AlMoN2 (R-3m) | PBEsol | formation enthalpy -0.93 eV atom⁻¹
LaSnAlTiO$_6$ (F$\bar{4}$3m) | PBEsol (remark: doubtful: it includes the strain energy of another functional's geometry) | formation enthalpy -2.81 eV atom⁻¹
In$_3$AlN$_2$P$_2$ (P3m1) | PBEsol | formation enthalpy -0.13 eV atom⁻¹
PbSnSe3 (R3m) | rev-vdW-DF2 | formation enthalpy -0.37 eV atom⁻¹
ZnV$_2$Se$_4$ (Fd$\bar{3}$m) | LDA (remark: doubtful: it includes the strain energy of another functional's geometry) | formation enthalpy -0.56 eV atom⁻¹
Pt4Ga7Al (Amm2) | PET-OMat-S (machine-learned potential) | formation enthalpy -0.62 eV atom⁻¹
PbCdTe$_2$ (P3m1) | PET-OMat-S (machine-learned potential) | formation enthalpy -0.33 eV atom⁻¹
CdMgSSe (P3m1) | PBEsol | formation enthalpy -0.93 eV atom⁻¹
In$_2$AlN$_3$ (I$\bar{4}$m2) | PBE | formation enthalpy -0.33 eV atom⁻¹
CaHgBiF (P4/nmm) | optB88-vdW | formation enthalpy -1.79 eV atom⁻¹
orthorhombic MnFeP | PBE | formation enthalpy -0.56 eV atom⁻¹
Sc$_2$YN$_3$ (C2/m) | r²SCAN+rVV10 (remark: doubtful: it includes the strain energy of another functional's geometry) | formation enthalpy -2.17 eV atom⁻¹
GeSiO$_4$ (P6$_3$) | PBEsol | formation enthalpy -2.26 eV atom⁻¹
Ru$_2$CoPtAl$_4$ (P4/mmm) | PBEsol | formation enthalpy -0.76 eV atom⁻¹
YSc$_2$Ga$_3$N$_6$ (C2) | LDA (remark: doubtful: it includes the strain energy of another functional's geometry) | formation enthalpy -1.25 eV atom⁻¹
TiNbRu4Al2 (Pmm2) | PBE (remark: doubtful: it includes the strain energy of another functional's geometry) | formation enthalpy -0.39 eV atom⁻¹
HfO2 (P42/nmc) | PBEsol | formation enthalpy -3.59 eV atom⁻¹ [observed: HfO2 (phase not stated): formation enthalpy -271 kcal/mol, or -3.92 eV/atom (298 K)]
TaNb$_2$C$_3$ (Immm) | r2SCAN | formation enthalpy -0.71 eV atom⁻¹
Sr$_2$SbTaO$_6$ (I4/m) | SevenNet-0 (machine-learned potential) | formation enthalpy -2.54 eV atom⁻¹
In$_3$Al$_2$PSb$_4$ (R3m) | BLYP (remark: doubtful: it includes the strain energy of another functional's geometry) | formation enthalpy -0.22 eV atom⁻¹
YMnC (P4/nmm) | PET-OMat-S (machine-learned potential) | formation enthalpy -0.29 eV atom⁻¹
ScHfC$_2$ (R$\bar{3}$m) | SevenNet-0 (machine-learned potential) | formation enthalpy -0.72 eV atom⁻¹
Cu$_5$Cl$_4$Br (I4/mmm) | PBE | formation enthalpy -0.25 eV atom⁻¹
CdGa$_2$Bi$_2$ (Cmmm) | r2SCAN | formation enthalpy 0.21 eV atom⁻¹